Calculated properties

- HgAg2Cl2Br2 in C2, applied [001]–[010] shear of +3.38%: DD-PBE0 calculated bandgap energy 3.3 eV
- K4Pd2S3O3 in Cm: evGW0@r2SCAN calculated bandgap energy 1.6 eV
- SrIr2O6 in P-31m: vdW-DF2 calculated bandgap energy 0.0 eV
- Si4GeSn3 in Cm: GGA-PBEsol calculated bandgap energy 0.0 eV
- SnGe12Si3 in P3m1, (0001) in-plane biaxial strain of +3%: HISS calculated bandgap energy 0.3 eV
- Ba2YO4 in I4/mmm, on the lattice of Ba2InO4: LDA calculated bandgap energy 0.0 eV
- GaTi in Amm2: HSE06 calculated bandgap energy 0.0 eV
- In3PtLa in I4mm: HISS calculated bandgap energy 0.0 eV
- Sn2CdMgP2As2 in P1, uniaxially strained by +1.5% along [100]: HSEsol calculated bandgap energy 1.2 eV
- B2AsSb in R3m, using the B2PSb cell parameters: GW (G0W0@HSE06) calculated bandgap energy 1.2 eV
- ZrSnCl6 in R-3, using the SnZrBr6 cell parameters: HSEsol calculated bandgap energy 3.2 eV
- SnBa2Ge in Amm2, +2.25% biaxial (001) strain at constant perpendicular cell length: HSE06 calculated bandgap energy 0.0 eV